Computed values

PdPtSe2Te2 in Pm, Va_Pt (q = 0), 24-atom cell, μ_i = μ_i(pure element); MACE-MPA-0 (machine-learned potential); formation energy E_f 1.71 eV
rock-salt LaSb, Va_La (q = 0), 32-site supercell, μ_Sb at the Sb-rich limit; PBE+D3(BJ) (remark: doubtful: it includes the strain energy of another functional's geometry); formation energy E_f 3.34 eV
B4Co3FeNi4 in Amm2; r2SCAN meta-GGA; net spin moment 0.58 μB/atom
HfO4Si in Cmmm, (010) surface plane, 13.0 Å thick film; PBE0@PBE; IP 8.93 eV